formula & space group & system & observed & method & result \\
\hline
fcc Ni & - & substitutional Fe atom (FeNi), 1 in 27 & - & DFT-PBE & lattice parameter a 3.520 Å; mean distance between the dopant and its 12 nearest neighbours 2.483 Å; volumetric strain based on volume per atom 0.257 % \\
HfW & Cmmm & - & - & DFT-PBE & lattice parameter a 3.320 Å; unit-cell edge length b 4.746 Å; lattice constant c 4.668 Å; density 16.36 g cm⁻³; average nearest-neighbor distance ⟨d$_{NN}$⟩ 2.864 Å; shortest interatomic distance 2.864 Å \\
Ti4Si3Ge & P2/m & under -1% of biaxial strain in the (001) plane (on the ordered crystal's own axes) & - & DFT-PBE & lattice parameter a 4.330 Å; unit-cell edge length b 3.616 Å; lattice constant c 7.657 Å \\
L12 FePd$_3$ & - & Zn incorporated on the Fe sublattice (ZnFe), 1 in 8 & - & DFT-PBE & lattice parameter a 3.889 Å; mean distance between the dopant and its 12 nearest neighbours 2.771 Å; volumetric strain based on volume per atom 0.166 % \\
WMoS2Se2 & P3m1 & Br substituting for S (next to 3 Mo), 1 in 8 & - & PBE+D3(BJ) & lattice parameter a 3.219 Å; lattice constant c 12.53 Å; mean distance between the dopant and its 3 nearest neighbours 2.610 Å; volumetric strain based on volume per atom 1.000 % \\
ordered InAs$_{0.5}$Sb$_{0.5}$ & P$\bar{4}$m2 & Sn incorporated on the In sublattice (SnIn) (next to 4 As), 25% Sn & - & DFT (LDA) & lattice parameter a 4.521 Å; lattice constant c 12.24 Å; mean distance between the dopant and its 4 nearest neighbours 2.668 Å; volumetric strain based on volume per atom 2.413 % \\
1T-Se$_2$Ti & - & - & a = 3.533 Å, density = 5.26 g/cm³ (hexagonal) & rev-vdW-DF2 & lattice parameter a 3.522 Å; lattice constant c 6.015 Å; density 5.288 g cm⁻³; average nearest-neighbor distance ⟨d$_{NN}$⟩ 2.554 Å; average interlayer spacing 6.014 Å \\
AlGaO$_3$ & R3c & In incorporated on the Ga sublattice (InGa), 1 in 8 & - & DFT-PBEsol & lattice parameter a 4.926 Å; lattice constant c 13.24 Å; mean distance between the dopant and its 6 nearest neighbours 2.143 Å; volumetric strain based on volume per atom 1.765 % \\